First-principles data

Y2NbO5 [R-3m, rhombohedral] was studied in r²SCAN, where its ΔEf equals -3.34 eV/atom. Within r²SCAN, MgRhIr2Zn6 [Cmmm, orthorhombic] is found to have a ΔEf of -0.29 eV/atom. ScSnSbS5 [P21/m, monoclinic] was studied in HSE06+D3, where its ΔEf equals -0.94 eV/atom. Bi2CrS4 [C2/m, monoclinic] was studied in r2SCAN+rVV10, where its ΔEf equals -0.57 eV/atom. Within r2SCAN+rVV10, W2Au3P5 [Pmn21, orthorhombic] is found to have a ΔEf of -0.09 eV/atom. Within r2SCAN+rVV10, SnMoN2 [P21/m, monoclinic] is found to have a ΔEf of -0.14 eV/atom. CaRu2Se5 [P21/m, monoclinic] was studied in r²SCAN, where its ΔEf equals -0.66 eV/atom. TiMnH [P4/nmm, tetragonal] was studied in r²SCAN, where its ΔEf equals -0.30 eV/atom. Within r2SCAN+rVV10, Hg2Te [P-4m2, tetragonal] is found to have a ΔEf of -0.01 eV/atom. Within r2SCAN+U, PtVO2 [Cmc21, orthorhombic] is found to have a ΔEf of -1.77 eV/atom. Y2MgPdO5 [P21, monoclinic] was studied in r²SCAN, where its ΔEf equals -2.85 eV/atom. 2H-LiNbS2 was studied in r2SCANh, where its ΔEf equals -1.54 eV/atom. AuGaAl [R-3m, rhombohedral] was studied in r²SCAN, where its ΔEf equals -0.34 eV/atom. ZnFe2GeN4 [P2221, orthorhombic] was studied in r²SCAN, where its ΔEf equals -0.23 eV/atom. Within r²SCAN, NaPdZn [P2/m, monoclinic] is found to have a ΔEf of -0.38 eV/atom. Within r2SCAN+rVV10, Sc2Te2S [C2/m, monoclinic] is found to have a ΔEf of -1.68 eV/atom. NbAuSn2 [P-3, trigonal] was studied in r²SCAN, where its ΔEf equals -0.07 eV/atom. TiMoC2 [P63/mmc, hexagonal] was studied in r²SCAN, where its ΔEf equals -0.63 eV/atom. Be3In2O4 [P-421m, tetragonal] was studied in r²SCAN, where its ΔEf equals -2.27 eV/atom. PtAu2O5 [P21/m] was studied in r²SCAN, where its ΔEf equals -0.24 eV/atom. NiIn2Sn3 [I4cm, tetragonal] (NSP calculation) was studied in r2SCAN+rVV10, where its ΔEf equals 0.04 eV/atom. Within r2SCAN+rVV10, Sr2SnWO6 [R-3, rhombohedral] is found to have a ΔEf of -2.69 eV/atom. MoH2F8 [P21, monoclinic] was studied in r2SCAN+rVV10, where its ΔEf equals -2.33 eV/atom. NaCdAs [P63mc, hexagonal] was studied in r2SCAN+rVV10, where its ΔEf equals -0.48 eV/atom. Within r²SCAN, LiNi8Si2 [Immm, orthorhombic] is found to have a ΔEf of -0.25 eV/atom. La3Au5Si2 [P21/m, monoclinic] was studied in r²SCAN, where its ΔEf equals -0.83 eV/atom. Within r²SCAN, Ag2ZrGa [Cmcm, orthorhombic] is found to have a ΔEf of -0.26 eV/atom. AuAlWO6 [C2/m] was studied in r²SCAN, where its ΔEf equals -1.92 eV/atom. Na3MoN3 [C2/m, monoclinic] was studied in SCAN, where its ΔEf equals -0.48 eV/atom. IrV2O7 [Pa-3, cubic] was studied in HSE06+D3, where its ΔEf equals -1.73 eV/atom. Within r2SCAN+U, Ni3IrO5 [Pca21, orthorhombic] is found to have a ΔEf of -1.09 eV/atom. Within r²SCAN, YCoGe [P-62m] is found to have a ΔEf of -0.60 eV/atom.